First-principles data

Q: What does r2SCAN meta-GGA give for Si migration by the interstitial mechanism in Al2O3 in C2/m (θ-phase, charge +4) (remark: In r2SCAN a form with the displaced host atom further from the guest, or the host further rearranged, lies up to 0.2 eV below the lowest compact form)?
A: The migration barrier along [0 1 0] is 1.46 eV, the activation barrier for migration along the (1 0 0) plane (upper bound) is 2.19 eV and the upper limit on E_mig for 3D diffusion is 2.44 eV.

Q: What does HSE06 hybrid DFT give for interstitial Be (Be_i) diffusion in AlN (aluminum nitride) (+2 charge state) (remark: The lowest form's or the saddle's largest moves, in the smaller cell and then in HSE06, add up to over 0.8 Å, so HSE06's value is less sure)?
A: The migration barrier in the (0 0 1) plane is 0.92 eV.